Simulation summary

ωB97M-V/SMD//B3LYP-D4 with no outer waters gives [Fe(C2H3O2)(OH)(H2O)4] in water (octahedral, quintet, ligand bound by 1 carboxyl O; ligand, in any protonation state: acetate) a Fe-O(carboxyl) bond order (Wiberg) of 0.19, a WBO(Fe–OH) of 0.35, a min. Fe–O(aqua) Wiberg bond order (WBO) of 0.11 and a maximum Fe–OH₂ Wiberg bond index of 0.13. rev-vdW-DF2 gives an ordered monolayer of the phosphonic acid C11H23O3P (R-PO(OH)2 → RPO3H* + ½ H2, R = undec-10-enyl) on bare Au(111) (4.58 molecules per nm², 1 per cell) (remark: this kind of calculation missed its lab check; such tilts were far too large; without the herringbone reconstruction) a chain tilt angle from the surface normal of 37 deg. r²SCAN+rVV10//rev-vdW-DF2 gives reaction of adsorbed Ni(tmeda)Cl2 with adsorbed Al(CH3)2 to give adsorbed Ni(tmeda)Cl and adsorbed Al(CH3)2Cl on Al-terminated NiAl(100) (tmeda: tetramethylethylenediamine) (remark: this method puts whole depositions too far uphill) a reaction energy with each species adsorbed separately of -0.07 eV. r²SCAN+rVV10 gives t-ZrO2:Lu (P42/nmc) with 6.25% Lu on the cation sublattice and 1.56% charge-compensating V_O on the O sublattice (in-plane cell vectors of the polar phase's (111) plane scaled by -2% biaxial strain, own orientation of lowest energy, one special quasi-random Zr30Lu2O63 cell) a mean biaxial stress (tension positive) of -3.3 GPa. HSE06 ΔSCF on r²SCAN+rVV10 geometries predicts that a C atom (bonded to 2 H, C and S) of intact adsorbed EtSH on pristine In0.5Ga0.5As(110) (θ = 0.69 nm⁻²) (remark: not checked against measurements; the alloy is an ordered stand-in) has a ΔEB(C 1s) vs. C bonded to 2 H, C and S in the free CH3CH2SH molecule of -0.98 eV. DFT-HSE06 predicts that a Si_i center in corundum-type Ga2O3 (net charge +4 e) has a d_Si–O (6 nearest O) of 1.79 Å, a force constant k of the Si–O stretch (6 nearest O atoms) of 5.8 eV/Å², a d_Si–Ga (2 nearest Ga) of 2.43 Å and a force constant k of the Si–Ga stretch (2 nearest Ga atoms) of 10.7 eV/Å². DD-PBE0 + transition-state theory with r²SCAN prefactors predicts that vacant O site in amorphous In–Zn oxide (In:Zn = 1:2) (averaged over samples) (remark: a learned potential made the glass; not checked against measurements) has a log₁₀(D / cm² s⁻¹) in charge state +2 at 100 °C of -18.0. LAK on r²SCAN geometries gives 4H-SiC (P63mc) at a substitutional Ti doping level of 7.6×10²⁰/cm³ (1.56% of Si lattice sites) (uncharged dopants in a regular array, each on a quasi-cubic site next to 4 carbon atoms, r2SCAN lattice as before doping, 3m symmetry at the dopant, SOC ignored) (remark: not checked against measurements; another form is close in energy, and other methods may prefer it) a free-carrier-to-dopant ratio n_free/N_dop (carriers in host bands) of 0.00. HSE06-D3(BJ) gives the band of the bend of OH bonded to Si (mixed with the Si-O stretch of OH bonded to Si; 2 modes per cell) at the reacting site before the step O-HfBr3* + NH3 → O-HfBr2(NH2)* + HBr (earlier: HfBr4 binds at O-H and loses Br as HBr) on α-cristobalite SiO2(101) with 4.9 single silanols per nm² (1.6 nm² cell) (remark: such values missed their lab check in r2SCAN+rVV10) an intensity-weighted centroid of the harmonic frequencies of 899 1/cm. transition-state theory on rev-vdW-DF2//r²SCAN+rVV10 predicts that the reaction O-H* + SiH2Cl2 → O-SiH2Cl* + HCl (first ligand exchange) on chlorinated α-Al2O3(0001) carrying 5.1 terminal Cl and 5.1 μ-OH groups per nm² (simulation box cross-sectional area: 1.37 nm2) (remark: r2SCAN+rVV10 missed its lab check on barriers) has a common logarithm of the reaction rate in s⁻¹ per open site under 1 Torr of reactant gas at 100 °C of -23.7, a common logarithm of the reaction rate in s⁻¹ per open site under 1 Torr of reactant gas at 200 °C of -18.7, a common logarithm of the reaction rate in s⁻¹ per open site under 1 Torr of reactant gas at 300 °C of -15.4, a common logarithm of the reaction rate in s⁻¹ per open site under 1 Torr of reactant gas at 400 °C of -13.0, a decadic logarithm of the unimolecular rate constant (s⁻¹) for reaction of the adsorbed complex at 100 °C of -14.8 and a decadic logarithm of the unimolecular rate constant (s⁻¹) for reaction of the adsorbed complex at 200 °C of -9.3. DFT-r2SCAN gives an O vacancy near the interface of amorphous HfO2 on amorphous In2O3 (5.4 Å into the amorphous HfO2 from interface 1, at a site bonded to 2 Hf, Fermi level at the VBM of amorphous In2O3, against O2 molecules) (remark: one site in one model; a nearby site is lower; a lower state of another sort isn't counted; not converged with the cell's size; a lower structure may be missing; not checked against measurements) an E_form(q = +2) of 1.06 eV. HSE06 on r²SCAN geometries gives an O atom (bonded to 2 In and 1 Ga at 1.84 to 2.15 Å) in In-Ga-Zn oxide (amorphous, 2:1:2 metal atomic ratio) (defect-free quenched configuration #5) (remark: such values missed their lab check; a learned potential made the glass) a ¹⁷O quadrupole coupling constant (C_Q) of 6.12 MHz.